1. C2H14Mn2N2O10P2 (P1): r2SCAN+U+rVV10 and HSE06 (remark: signs depend on the cell's orientation) e21 coefficient 0.13 C/m², e22 coefficient -0.09 C/m², e23 coefficient 0.05 C/m², e24 coefficient 0.01 C/m², e25 coefficient 0.00 C/m², e26 coefficient -0.12 C/m²
2. lutetium zirconium oxide Lu4Zr3O12 (P1, triclinic): r2SCAN meta-GGA (remark: signs depend on the cell's orientation) e21 coefficient -0.01 C/m², e22 coefficient 0.23 C/m², e23 coefficient 0.42 C/m², e24 coefficient -0.12 C/m², e25 coefficient -0.22 C/m², e26 coefficient -0.21 C/m²
3. SnBeAsP (Cc, monoclinic): r2SCAN meta-GGA (remark: signs depend on the cell's orientation) e11 coefficient -0.05 C/m², e12 coefficient -0.05 C/m², e13 coefficient -0.05 C/m², e15 coefficient -0.07 C/m², e24 coefficient 0.06 C/m², e26 coefficient 0.01 C/m²
4. magnesium gallium aluminum selenide MgGaAlSe4 (I-4, tetragonal): r2SCAN+rVV10 and r2SCAN (remark: signs depend on the cell's orientation) e14 coefficient 0.15 C/m², e15 coefficient -0.03 C/m², e31 coefficient -0.03 C/m², e36 coefficient 0.21 C/m²
5. GaNbO4 (Pnc2): r2SCAN meta-GGA (remark: signs depend on the cell's orientation) e15 coefficient -1.48 C/m², e24 coefficient 1.59 C/m², e31 coefficient 0.21 C/m², e32 coefficient 0.37 C/m², e33 coefficient -0.21 C/m²
6. Mn2VO7P (Cm, monoclinic): r2SCAN+U and HSE06 (remark: signs depend on the cell's orientation) e31 coefficient -0.60 C/m², e32 coefficient -0.17 C/m², e33 coefficient 0.09 C/m², e35 coefficient 0.07 C/m²
7. thallium(I) orthovanadate (Imm2, orthorhombic): r2SCAN meta-GGA (remark: signs depend on the cell's orientation) e15 coefficient -0.11 C/m², e24 coefficient 0.37 C/m², e31 coefficient -0.18 C/m², e32 coefficient 0.08 C/m², e33 coefficient -0.41 C/m²
8. Ca4Al2Si2O11 (C2): r2SCAN meta-GGA (remark: signs depend on the cell's orientation) e14 coefficient 0.06 C/m², e16 coefficient 0.37 C/m², e21 coefficient 0.29 C/m², e22 coefficient -0.04 C/m², e23 coefficient -0.21 C/m², e25 coefficient -0.02 C/m²
9. indium aluminum antimonide In3AlSb4 (P-43m, cubic): r2SCAN+rVV10 and r2SCAN (remark: signs depend on the cell's orientation) e14 coefficient -0.10 C/m²
10. barium tin oxide BaSn2O3 (C2, monoclinic): r2SCAN meta-GGA (remark: signs depend on the cell's orientation) e14 coefficient -0.11 C/m², e16 coefficient 0.35 C/m², e21 coefficient 0.27 C/m², e22 coefficient 0.23 C/m², e23 coefficient 0.05 C/m², e25 coefficient -0.27 C/m²
11. BiGa3B4O12 (R32, rhombohedral): r2SCAN meta-GGA (remark: signs depend on the cell's orientation) e11 coefficient 0.41 C/m², e14 coefficient -0.23 C/m²
12. InPSe2S2 (C2, monoclinic): r2SCAN+rVV10 and r2SCAN (remark: signs depend on the cell's orientation) e34 coefficient -0.08 C/m², e36 coefficient -0.03 C/m²
13. lanthanum zirconium oxide La4Zr3O12 (P1, triclinic): r2SCAN meta-GGA (remark: signs depend on the cell's orientation) e21 coefficient -0.08 C/m², e22 coefficient 1.75 C/m², e23 coefficient 1.16 C/m², e24 coefficient -0.74 C/m², e25 coefficient -0.22 C/m², e26 coefficient -0.17 C/m²
14. CoV5O12 (P1): r2SCAN+U and HSE06 (remark: signs depend on the cell's orientation) e31 coefficient -0.02 C/m², e32 coefficient 0.05 C/m², e33 coefficient -0.33 C/m², e34 coefficient 0.03 C/m², e35 coefficient -0.07 C/m², e36 coefficient 0.03 C/m²
15. Ba3SrSi2 (Pmc21): r2SCAN meta-GGA (remark: signs depend on the cell's orientation) e15 coefficient 0.03 C/m², e24 coefficient -0.14 C/m², e31 coefficient 0.02 C/m², e32 coefficient -0.22 C/m², e33 coefficient 0.01 C/m²
16. lanthanum molybdenum oxide La3Mo2O10 (P1, triclinic): r2SCAN+U and HSE06 (remark: signs depend on the cell's orientation) e11 coefficient 0.01 C/m², e12 coefficient 0.01 C/m², e13 coefficient 0.13 C/m², e14 coefficient 0.16 C/m², e15 coefficient -0.24 C/m², e16 coefficient 0.39 C/m²
17. lutetium scandium oxide (P6_3cm, hexagonal): r2SCAN meta-GGA (remark: signs depend on the cell's orientation) e15 coefficient 0.01 C/m², e31 coefficient -0.08 C/m², e33 coefficient -0.60 C/m²
18. indium tin fluoride InSnF3 (Cm, monoclinic): r2SCAN+rVV10 and r2SCAN (remark: signs depend on the cell's orientation) e31 coefficient -0.16 C/m², e32 coefficient 0.06 C/m², e33 coefficient 0.31 C/m², e35 coefficient -0.56 C/m²
19. lanthanum bismuth oxide LaBiO3 (R3c, rhombohedral): r2SCAN meta-GGA (remark: signs depend on the cell's orientation) e15 coefficient -1.00 C/m², e22 coefficient -1.45 C/m², e31 coefficient -2.13 C/m², e33 coefficient -0.29 C/m²
20. Au2Se3O10 (Cmc2_1, orthorhombic): r2SCAN+rVV10 and r2SCAN (remark: signs depend on the cell's orientation) e15 coefficient 0.22 C/m², e24 coefficient 0.22 C/m², e31 coefficient 0.12 C/m², e32 coefficient 0.08 C/m², e33 coefficient 0.35 C/m²
21. K2Hg3Ge2S8 (C2): r2SCAN+rVV10 and r2SCAN (remark: signs depend on the cell's orientation) e34 coefficient 0.10 C/m², e36 coefficient 0.03 C/m²
22. ScAgSeS (R3m, rhombohedral): r2SCAN meta-GGA (remark: signs depend on the cell's orientation) e15 coefficient 0.25 C/m², e22 coefficient -0.28 C/m², e31 coefficient 0.10 C/m², e33 coefficient -0.33 C/m²
23. MgMnGaO4 (P4122): r2SCAN+U and HSE06 (remark: signs depend on the cell's orientation) e14 coefficient 0.00 C/m²
24. Y11Nb3O24 (P1): r2SCAN meta-GGA (remark: signs depend on the cell's orientation) e31 coefficient 0.42 C/m², e32 coefficient 0.04 C/m², e33 coefficient 0.47 C/m², e34 coefficient 0.81 C/m², e35 coefficient 0.01 C/m², e36 coefficient -0.30 C/m²
25. TeSe5 (C2, monoclinic): r2SCAN+rVV10 and r2SCAN (remark: signs depend on the cell's orientation) e34 coefficient -0.09 C/m², e36 coefficient 0.07 C/m²
26. Sr3Al3Ge2SbO14 (P321): r2SCAN meta-GGA (remark: signs depend on the cell's orientation) e11 coefficient -0.41 C/m², e14 coefficient 0.02 C/m²
27. nickel vanadium oxide NiV3O8 (C2, monoclinic): r2SCAN+U and HSE06 (remark: signs depend on the cell's orientation) e34 coefficient -0.01 C/m², e36 coefficient 0.17 C/m²
28. barium niobium fluoride BaNb2F12 (P1, triclinic): r2SCAN meta-GGA (remark: signs depend on the cell's orientation) e11 coefficient 0.14 C/m², e12 coefficient -0.07 C/m², e13 coefficient -0.01 C/m², e14 coefficient -0.03 C/m², e15 coefficient -0.03 C/m², e16 coefficient 0.03 C/m²
29. CsNbB2O6 (Pmn21): r2SCAN meta-GGA (remark: signs depend on the cell's orientation) e15 coefficient 0.18 C/m², e24 coefficient -0.10 C/m², e31 coefficient 0.88 C/m², e32 coefficient 0.05 C/m², e33 coefficient 0.12 C/m²
30. SeS (P1): r2SCAN+rVV10 and r2SCAN (remark: signs depend on the cell's orientation) e21 coefficient -0.03 C/m², e22 coefficient -0.14 C/m², e23 coefficient -0.04 C/m², e24 coefficient 0.02 C/m², e25 coefficient 0.00 C/m², e26 coefficient 0.24 C/m²
31. gold sesquioxide (Fdd2, orthorhombic): r2SCAN meta-GGA (remark: signs depend on the cell's orientation) e15 coefficient 0.30 C/m², e24 coefficient -0.09 C/m², e31 coefficient 0.43 C/m², e32 coefficient 0.21 C/m², e33 coefficient 0.11 C/m²
32. BaY6Si3B6O24F2 (P3m1): r2SCAN meta-GGA (remark: signs depend on the cell's orientation) e15 coefficient -0.32 C/m², e22 coefficient 0.05 C/m², e31 coefficient 0.02 C/m², e33 coefficient -0.60 C/m²